Calculated properties

With r2SCAN+D3(BJ), we obtain for orthorhombic BSeF (space group Amm2) (at the lattice parameters of BSF) a lowest q = 0 optical phonon frequency ν_opt (minus sign if imaginary) of 94.93 cm^-1.